Simulation summary

Task: estimate the DFT-r2SCAN result for in-plane S diffusion at the Cu(111)/TiN(111) coincidence interface (N-terminated TiN) (4:3 supercell match, relative rotation 30°, with the strain (-2.4% and -2.4%) applied to TiN) (remark: this method missed its lab check; an idealized interface).
Answer: substitutional sulfur energy relative to the most stable sulfur state there 0.05 eV and energy of substitutional S paired with an Cu-site vacancy, relative to the lowest-energy S state there 0.00 eV